Calculated properties

crystal & space group & system & theory & remark & result \\
\hline
N₂O* → N₂* + O* on Ru(0001) & - & - & r2SCAN+rVV10//rev-vdW-DF2 & the same calculation in rev-vdW-DF2 missed its lab check & transition-state energy relative to the adsorbed reactant 0.02 eV; apparent activation barrier, referenced to the gas-phase reactant -1.44 eV \\
2H-aluminum nitride & - & Ru incorporated on the Al sublattice, spin magnetic moments of 2 and 3 μB in charge states -1 and -2, respectively & HSE06 hybrid DFT & the spin is unsure & E(2-/-) - E_VBM 4.28 eV; E_CBM - E(2-/-) 1.32 eV \\
gas-phase DEA channel Cu(N₂) + e⁻ → Cu⁻ + N₂ & - & - & r2SCAN-D4//ωB97X-D3(BJ) & not checked against measurements & thermochemical reaction threshold ΔE(0 K) -1.22 eV \\
amorphous InGaZnO4 with 6.9 OH per nm² & - & reaction O-H* + Hf(NMe2)4 → O-Hf(NMe2)3* + HNMe2 (first ligand exchange), 1.16 nm² cell & rev-vdW-DF2//r2SCAN+rVV10 & r2SCAN+rVV10 missed its lab check on barriers; a barrierless path may exist; a higher saddle may lie on the way; a lower path may exist; a more strongly bound state lies off this path; one patch of a glass that a learned potential made & activation barrier from the adsorbed state 0.38 eV \\
gas-phase dissociative electron attachment e⁻ + BMe2(NSi2H6) → BMe(NSi2H6) + CH3⁻ & - & - & r2SCAN-D4//ωB97X-D3(BJ) & not checked against measurements & thermochemical reaction threshold ΔE(0 K) 4.10 eV \\
c-silicon & - & Ti interstitial, spin magnetic moments of 3 and 2 μB in charge states +1 and 0, respectively & DD-r2SCAN & this level is far from its measurements; such barriers missed their lab check, and real ones can be far lower & Marcus barrier height for electron trapping at the defect with charge +1 0.06 eV \\
Co(0001) under 1.5% of biaxial compression & - & - & RPBE & - & d-band center of surface-layer Co relative to the Fermi level -1.39 eV \\
K–Ti pair (neutral atoms, isolated) & - & pair energy minus the sum of the isolated-atom energies, lowest state found & scalar-relativistic r2SCAN & not checked against measurements & pair potential V(r) at r = 0.5 Å 886.5 eV; pair potential V(r) at r = 0.6 Å 530.4 eV; pair potential V(r) at r = 0.7 Å 323.8 eV \\
Ru interstitial in a-Si₂N₂O & - & q = +2 e, Fermi level in mid-gap, arithmetic mean over the global-minimum sites of the cells & r2SCAN meta-GGA & not checked against measurements; a learned potential made the glass; the guest binds to a flaw of the glass in some cells & formation energy in the Ru-rich limit (bulk Ru reference) 5.23 eV; solution energy relative to a free Ru atom -1.04 eV \\
adsorbed iridium cluster of 6 atoms on single-layer MoSe₂ & - & unreacted adsorbed state & r2SCAN+rVV10 & this method missed its lab check; the program warned about an electronic state & energy of the heaped or upright form less the flat-lying form -1.50 eV \\
lone hafnium atom on a free-standing one-layer 1T-PtS₂ membrane with one missing S atom in the top face & - & - & rev-vdW-DF2 on r2SCAN+rVV10 geometries & the same calculation in r2SCAN+rVV10 missed its lab check; a lower state that displaces an atom of the sheet isn't counted; a site away from the opening is lower & E_sheet + E_free atom − E_sheet+atom at the most stable site 7.92 eV; lowest-energy-site energy with respect to an adatom on the pristine monolayer -2.40 eV \\
InGaZnO₄ (space group R3m) doped with 3.1×10²¹ cm⁻³ Si on 25% of the Ga sites & - & Ga/Zn layer-ordered crystal, periodic neutral dopants, pristine r2SCAN cell, no SOC & LAK on r2SCAN geometries & the same calculation in HSE06 missed its lab check & calculated host band gap change from the same number of free electrons alone (jellium countercharge, no dopant atoms) 0.034 eV; blue shift of the absorption edge of the undoped host at the same electron concentration in jellium 2.003 eV; optical mass of the pristine host at the same free-electron density with compensating jellium 0.644 mₑ; unscreened ħω_p (undoped host, same electron count, jellium background) 2.56 eV \\
gas-phase dissociative ionization e⁻ + EtNH2 → NH2CH2CH2⁺ (rearranged) + H + 2 e⁻ & - & parent molecule: ethylamine & ωB97M-V//ωB97X-D3(BJ) & - & thermochemical reaction threshold ΔE(0 K) 9.47 eV \\
tetragonal P4mm PbTiO₃(001) ferroelectric capacitor with Ag(001) electrodes under short-circuit boundary conditions & - & 17 cation planes thick, ending in PbO, fcc Ag strained to fit the film, abrupt single-domain model & TASK on r2SCAN+rVV10 geometries & not checked against measurements; the electrode is strained by up to 5.0%; sensitive to the k-mesh; a band edge is near the Fermi level in r2SCAN+rVV10, so carriers may spill into the film & out-of-plane internal field E_int in the film (positive if parallel to the polarization) -5.3 MV/cm \\
gas-phase reaction Cu(acac)(PMe3) → Cu(acac) + PMe3 & - & acac: acetylacetonato & CCSD(T)//PBE0-D3(BJ) & - & bond dissociation enthalpy at 298 K 174.0 kJ mol⁻¹ \\
rhodium silicide (RhSi) & Pnma, #62 & (201) surface plane, outer planes as cut: RhSi/RhSi/Rh/Si at depths of 0.0/1.0/1.3/1.6 Å, axes: 5.6 × 3.1 × 6.4 Å & rev-vdW-DF2 & not checked against measurements & WF 4.89 eV \\
amorphous In-Ga-Zn-O (In:Ga:Zn = 2:1:3) & - & Ga atom (bonded to 5 O; 3.15 Å from the defect) at an O vacancy holding two H (charge +2; as one H on metal and a hydroxyl; the missing O was bonded to 1 In and 3 Zn; nearest metals Zn at 1.7 Å, Zn at 2.2 Å, Zn at 2.2 Å, In at 2.5 Å and Zn at 3.0 Å) & r2SCAN meta-GGA & not checked against measurements; a learned potential made the glass; without the cell's charged background, about 0.2 eV higher per unit of positive charge; with the core hole its sign may differ & initial-state Ga 1s core-level binding energy shift relative to the Ga average in the defect-free film -0.17 eV; initial-state chemical shift of the Ga 1s XPS binding energy from the same atom's defect-free value 0.07 eV \\
free-standing GeO₂ in the rutile structure (P42/mnm, (001) slab, thickness = 3 cation layers) & - & both faces clean, not allowed to lower its symmetry & r2SCAN+rVV10 & not checked against measurements; keeps its phase only while its symmetry is held & average Bader charge per cation in cation layer 1 from each surface, both sides averaged 2.34 e; average Bader charge per cation in cation layer 2 from each surface, both sides averaged 2.46 e \\
amorphous In-Ga-Zn oxide (In:Ga:Zn = 1:1:2) & - & O atom (bonded to 2 In and 2 Zn at 1.99 to 2.12 Å), defect-free, quenched sample 6 & r2SCAN meta-GGA & such values missed their lab check; a learned potential made the glass & oxygen-17 quadrupolar coupling C_Q -1.18 MHz; asymmetry parameter of the nuclear quadrupole interaction 0.61 \\
the gas-phase dissociation NbO(OH)2⁻ → Nb(OH)2⁻ + O & - & - & ωB97M-V//ωB97X-D3(BJ) & not checked against measurements & fragmentation energy at 0 K 7.65 eV \\
Ga–Tc pair (neutral atoms, isolated) & - & unrestricted formalism, lowest electronic state obtained & scalar-relativistic r2SCAN & - & net number of unpaired electrons at 0.7 Å 0.00; net number of unpaired electrons at 0.8 Å 0.00; net number of unpaired electrons at 0.9 Å 0.00; net number of unpaired electrons at 1 Å 0.00; net number of unpaired electrons at 1.1 Å 0.00; net number of unpaired electrons at 1.2 Å 0.00 \\
gas-phase reaction S(OtBu)2 → S(OtBu) + OtBu & - & - & r2SCAN-D4//PBE0-D3(BJ) & not checked against measurements & bond dissociation enthalpy at 298 K 250.3 kJ mol⁻¹ \\
gas-phase dissociation AlMe(vinyl) → AlMe + C2H3 & - & - & ωB97M-V//ωB97X-D3(BJ) & not checked against measurements & bond dissociation energy at 0 K 2.12 eV \\
ordered Hf₀.₅Zr₀.₅O₂ & Pc, #7 & oxygen divacancy, orthorhombic (polar), alternating (001) atomic layers of Hf and Zr, defect charge +2, site 1 bond lengths O–Hf 2.04–2.13 Å (×2) and O–Zr 2.17 Å (×1), site 2 bond lengths O–Hf 2.12–2.24 Å (×2) and O–Zr 2.15–2.26 Å (×2) & r2SCAN meta-GGA & such values missed their lab check, which had only other elements; the frozen core may make Hf's shifts 10 to 20% too large & ΔE_B(Hf 4f) w.r.t. perfect bulk (initial-state approx., 1 atom, 1.3 Å from defect center) 0.44 eV; ΔE_B(Hf 4f) w.r.t. perfect bulk (initial-state approx., 1 atom, 2.9 Å from defect center) 0.22 eV; ΔE_B(Hf 4f) w.r.t. perfect bulk (initial-state approx., 1 atom, 3.1 Å from defect center) 0.04 eV \\